DFT results

With r2SCAN+rVV10 shifted to the HSE06 gap, we obtain for InAlP2S8 (space group P222) a n(0) of 2.07, an ε_∞ of 4.30, a refractive index n (λ = 589 nm) of 2.15, a Δn(λ → ∞) of 0.129, a birefringence Δn at 589 nm of 0.137 and a V-number of 21.

Calculations on C30H22Br8Cd2N4O12 (space group P-1) with r2SCAN+rVV10 shifted to the HSE06 gap yield a n(0) of 1.81, an ε_∞ of 3.26, a refractive index n (λ = 589 nm) of 1.85, a Δn(λ → ∞) of 0.230, a birefringence Δn at 589 nm of 0.261 and a V-number of 25.

Calculations on Ba2YMnS5 (space group Cmc21) with r2SCAN+rVV10 shifted to the HSE06 gap yield a n(0) of 2.76, an ε_∞ of 7.61, a refractive index n (λ = 589 nm) of 2.07, a Δn(λ → ∞) of 0.329, a birefringence Δn at 589 nm of 0.388 and a direct absorption edge (α = 1 μm⁻¹) of 0.98 eV.

Calculations on orthorhombic antiperovskite Ca3SiO (space group Pnma) with r2SCAN shifted to the HSE06 gap yield a n(0) of 3.52, an ε_∞ of 12.4, a refractive index n (λ = 589 nm) of 3.30, a Δn(λ → ∞) of 0.010, a birefringence Δn at 589 nm of 0.028 and a direct absorption edge (α = 1 μm⁻¹) of 0.62 eV.

With r2SCAN shifted to the HSE06 gap, we obtain for Sr4NF5 (space group Immm) a n(0) of 1.70, an ε_∞ of 2.88, a refractive index n (λ = 589 nm) of 1.75, a Δn(λ → ∞) of 0.022, a birefringence Δn at 589 nm of 0.038 and a V-number of 15.

With r2SCAN shifted to the HSE06 gap, we obtain for RbNaPuO3 (space group P2_1/m) a n(0) of 1.83, an ε_∞ of 3.35, a refractive index n (λ = 589 nm) of 1.88, a Δn(λ → ∞) of 0.177, a birefringence Δn at 589 nm of 0.211 and a V-number of 22.

Calculations on AgMg2AlSe4 (space group I-42m) with r2SCAN+rVV10 shifted to the HSE06 gap yield a n(0) of 2.25, an ε_∞ of 5.05, a refractive index n (λ = 589 nm) of 2.36, a Δn(λ → ∞) of 0.039, a birefringence Δn at 589 nm of 0.046 and a V-number of 14.

With r2SCAN shifted to the HSE06 gap, we obtain for Ce(CO3)2 (space group I-42d) a n(0) of 2.16, an ε_∞ of 4.67, a refractive index n (λ = 589 nm) of 2.49, a Δn(λ → ∞) of 0.007, a birefringence Δn at 589 nm of 0.015 and a direct absorption edge (α = 1 μm⁻¹) of 2.59 eV.

Calculations on Li4RaP2 (space group R-3m) with r2SCAN shifted to the HSE06 gap yield a n(0) of 2.69, an ε_∞ of 7.24, a refractive index n (λ = 589 nm) of 3.33, a Δn(λ → ∞) of 0.233, a birefringence Δn at 589 nm of 0.548 and a direct absorption edge (α = 1 μm⁻¹) of 1.95 eV.

Calculations on silver fluorosulfate (AgSO3F) (space group C2/m) with r2SCAN+rVV10 shifted to the HSE06 gap yield a n(0) of 1.64, an ε_∞ of 2.68, a refractive index n (λ = 589 nm) of 1.65, a Δn(λ → ∞) of 0.057, a birefringence Δn at 589 nm of 0.059 and a V-number of 67.

With r2SCAN+rVV10 shifted to the HSE06 gap, we obtain for NaCeBrCl4 (space group C2/m) a n(0) of 1.84, an ε_∞ of 3.40, a refractive index n (λ = 589 nm) of 1.97, a Δn(λ → ∞) of 0.079, a birefringence Δn at 589 nm of 0.111 and a direct absorption edge (α = 1 μm⁻¹) of 2.78 eV.

Calculations on Mg5MnSe6 (space group C2/m) with r2SCAN shifted to the HSE06 gap yield a n(0) of 2.47, an ε_∞ of 6.11, a refractive index n (λ = 589 nm) of 2.60, a Δn(λ → ∞) of 0.004, a birefringence Δn at 589 nm of 0.007 and a direct absorption edge (α = 1 μm⁻¹) of 3.20 eV.

With r2SCAN shifted to the HSE06 gap + SOC, we obtain for YOAt (space group P4/nmm) a n(0) of 2.29, an ε_∞ of 5.24, a refractive index n (λ = 589 nm) of 2.41, a Δn(λ → ∞) of 0.169, a birefringence Δn at 589 nm of 0.215 and a V-number of 14.

Calculations on Na2CeBr6 (space group R-3) with r2SCAN+rVV10 shifted to the HSE06 gap yield a n(0) of 1.90, an ε_∞ of 3.60, a refractive index n (λ = 589 nm) of 2.01, a Δn(λ → ∞) of 0.018, a birefringence Δn at 589 nm of 0.023 and a direct absorption edge (α = 1 μm⁻¹) of 2.92 eV.

With r2SCAN+rVV10 shifted to the HSE06 gap, we obtain for AuGaSe2 (space group I-42m) a n(0) of 2.72, an ε_∞ of 7.42, a refractive index n (λ = 589 nm) of 2.99, a Δn(λ → ∞) of 0.089, a birefringence Δn at 589 nm of 0.067 and a direct absorption edge (α = 1 μm⁻¹) of 2.71 eV.

With r2SCAN+rVV10 shifted to the HSE06 gap, we obtain for ScInCl6 (space group C2) a n(0) of 1.84, an ε_∞ of 3.37, a refractive index n (λ = 589 nm) of 1.88, a Δn(λ → ∞) of 0.038, a birefringence Δn at 589 nm of 0.044 and a V-number of 29.